{"compound": "NaCu2ZrCl8 (sodium copper zirconium chloride)", "space_group": "No. 2", "method": "HSE06 hybrid DFT", "highest Cu on-site moment magnitude within atom-centered spheres [μ_B]": 0.36}
{"compound": "MoOBr3", "space_group": "No. 14", "method": "HSE06 hybrid DFT", "highest Mo on-site moment magnitude within atom-centered spheres [μ_B]": 0.40}
{"compound": "CoCrO4", "space_group": "Pnma", "method": "HSE06 hybrid DFT", "highest Co on-site moment magnitude within atom-centered spheres [μ_B]": 2.56}
{"compound": "Pr2NiCoO6 (praseodymium nickel cobalt oxide)", "space_group": "No. 148", "method": "HSE06 hybrid DFT", "remark": "4f moments left out", "highest Ni on-site moment magnitude within atom-centered spheres [μ_B]": 1.59, "highest Co on-site moment magnitude within atom-centered spheres [μ_B]": 1.34}
{"compound": "Li2AlVO4", "space_group": "P-1", "method": "HSE06 hybrid DFT", "highest V on-site moment magnitude within atom-centered spheres [μ_B]": 1.53}
{"compound": "Fe(NO3)3·5H2O", "space_group": "No. 2", "method": "HSE06 hybrid DFT", "highest Fe on-site moment magnitude within atom-centered spheres [μ_B]": 4.12}
{"compound": "post-spinel NaRu2O4", "method": "HSE06 hybrid DFT", "highest Ru on-site moment magnitude within atom-centered spheres [μ_B]": 0.92, "highest O on-site moment magnitude within atom-centered spheres [μ_B]": 0.14}
{"compound": "KCuCo3O8", "space_group": "C2/m", "method": "HSE06 hybrid DFT", "highest Cu on-site moment magnitude within atom-centered spheres [μ_B]": 1.07, "highest Co on-site moment magnitude within atom-centered spheres [μ_B]": 1.03, "highest O on-site moment magnitude within atom-centered spheres [μ_B]": 0.17}
{"compound": "CoMnFe(PO4)3", "space_group": "No. 6", "method": "HSE06 hybrid DFT", "highest Fe on-site moment magnitude within atom-centered spheres [μ_B]": 4.02, "highest Mn on-site moment magnitude within atom-centered spheres [μ_B]": 3.29, "highest Co on-site moment magnitude within atom-centered spheres [μ_B]": 3.06, "highest O on-site moment magnitude within atom-centered spheres [μ_B]": 0.15}
{"compound": "NiIr2S4 (nickel iridium sulfide)", "space_group": "No. 227", "method": "HSE06 hybrid DFT", "highest Ni on-site moment magnitude within atom-centered spheres [μ_B]": 1.43}
{"compound": "FeIF3", "space_group": "No. 14", "method": "HSE06 hybrid DFT", "highest Fe on-site moment magnitude within atom-centered spheres [μ_B]": 3.92, "highest F on-site moment magnitude within atom-centered spheres [μ_B]": 0.21}
{"compound": "TlCu2HfBr8", "space_group": "P-1", "method": "HSE06 hybrid DFT", "highest Cu on-site moment magnitude within atom-centered spheres [μ_B]": 0.30}